First-principles data

* tetragonal Bi2OSeCl2 in P-4m2, No. 115: DFT-PBE conduction-band effective mass 0.29 m0
* Ta3PtSi4 in Pm, +2% biaxial strain in the (001) plane: DFT-PBEsol atomic volume 15.2 Å³ per atom
* tetragonal ordered AlP0.8As0.2 in I-4, No. 82: PET-OMat-S (machine-learned potential) G_VRH 45.43 GPa, Young's modulus (Voigt–Reuss–Hill average) 114.5 GPa, second-order elastic constant C11 131.3 GPa, second-order elastic constant C12 49.10 GPa, second-order elastic constant C13 58.74 GPa, second-order elastic constant C33 121.4 GPa
* orthorhombic Ti2Ba2O5S in Pmm2, No. 25: DFT-PBE a 4.519 Å, lattice constant b 7.859 Å, c 4.407 Å, crystal density 5.118 g/cc, mean NN distance 2.111 Å
* Ag3Cu3Sn2 in R3m: PW91 atomic volume 17.5 Å³ per atom
* MnFeCoNi in Pmm2, -1.6% biaxial strain in the (001) plane: MEAM (force field) strain energy 5.322 meV/atom, mean in-plane stress (negative in compression) -4.651 GPa
* trigonal AlIn2Sb3 in P3m1, No. 156, +2% uniaxial strain along [11-20], other dimensions held: LAK strain energy 3.392 meV/atom, applied uniaxial stress (σ > 0 for tension) 1.575 GPa
* HgZn5Te6 in Pm: HSE06@PBE calculated lowest direct bandgap 1.558 eV